DFT results

According to r2SCAN, V2SrO4Se2 (P4mm) has a ρ of 4.96 g/cc, a formation energy with respect to competing phases of 211 meV per atom, a cohesive energy of 5.16 eV/atom and a DOS at the Fermi level of 0.49 per eV per atom.

According to r2SCAN, Mn5Mo3Zr2Hf2 (R-3m) has a net spin moment of 0.00 μB/atom.

According to r2SCAN+rVV10, a (211) slab of Al2MgSe4 (Pnma) has an E_surf of 0.65 J/m^2.

According to r2SCAN+U, Ti3Al2O5 (P-3) (NM calculation) has a formation enthalpy of -2.59 eV/atom.

At the r2SCAN+rVV10 level, BiGeSe4 (P21/c) shows a ρ of 5.55 g/cc, a formation energy with respect to competing phases of 43 meV per atom and a cohesive energy of 3.19 eV/atom.

According to r2SCAN+rVV10, AlZnPO (Pca21) has a formation enthalpy of -1.43 eV/atom.

According to r2SCAN, a (11-20) slab of CoMn4 (R-3m) has an E_vac − E_F of 4.49 eV.

According to r2SCAN, W7Si3 (I422) has a net spin moment of 0.00 μB/atom.

According to r2SCAN+U, Fe4Bi2O9 (Pbam) has a formation enthalpy of -1.59 eV/atom.

At the r2SCAN+rVV10 level, CuCr2As2 (P3m1) shows a formation enthalpy of -0.14 eV/atom.

At the r2SCAN+U level, Ni3TiO5 (R-3m) shows a formation enthalpy of -1.91 eV/atom.

According to r2SCAN, TiFeNiAl (F-43m) has a formation enthalpy of -0.48 eV/atom.

According to HSE06, V2Mg3O5 (C2/m) has a formation enthalpy of -2.67 eV/atom.

At the r2SCAN+rVV10 level, Mn4CN (I-4m2) shows a ρ of 5.98 g/cc, a formation energy with respect to competing phases of 48 meV per atom, a cohesive energy of 4.67 eV/atom and a DOS at the Fermi level of 0.48 per eV per atom.

At the G₀W₀@HSE06 level, Ni2FeAlV2O8 (C2/m) (start: HSE06) shows an E_g (G0W0/HSE06) of 2.65 eV, a G0W0/HSE06 lowest spin-allowed direct bandgap of 2.72 eV, an exchange splitting of the conduction band minimum from G0W0 on top of HSE06 of 1.73 eV and a valence band edge spin splitting (HSE06+G0W0) of 1.13 eV.

At the HSE06 level, ReTi2Al3La3Sr3O18 (P-1) shows a ρ of 6.44 g/cc and a formation energy with respect to competing phases of 16 meV per atom.

At the r2SCAN level, ScRu3Au (Pbcm) shows a volume of 15.6 A^3/atom.

According to r2SCAN, TaBeB (P42mc) has a formation enthalpy of -0.73 eV/atom.

At the r2SCAN+U level, V3Fe4O12 (R-3) shows a calculated E_g of 1.33 eV.

At the r2SCAN level, a (01-15) slab of BaCa2As2O8 (R-3) shows an E_surf of 0.63 J/m^2.

According to HSE06, VCd2Cs3Se6 (C2/c) has a calculated direct band gap of 1.73 eV.

At the r2SCAN level, AlGaCo (F-43m) shows a volume of 14.6 A^3/atom.

At the PBEsol+DMFT at 600 K with a fixed double counting, paramagnetic level, Sn3Fe6Nb2Hf (Immm) (double counting: fixed, bands: pbesol, kelvin: 600) shows a DMFT gap in the paramagnetic phase of 0.0 eV, a m*/m_DFT from DMFT of 2.40, a Sommerfeld parameter γ per f.u. in dynamical mean-field theory (DMFT) of 92.2 mJ/(mol K²), a largest long-lived local moment of the paramagnet along a single axis from dynamical mean-field theory of 0.70 Bohr magnetons and a max. local √⟨m_z²⟩ (DMFT) of 1.85 Bohr magnetons.

According to r2SCAN+rVV10, Zn3SnSe5 (P-421m) has a formation enthalpy of -0.68 eV/atom.